Simulation summary

Calculations on L10 CoPt (space group P4/mmm) with MACE-MPA-0 (machine-learned potential) (remark: without LO-TO splitting) yield a top zone-centre optical mode of 190 cm⁻¹.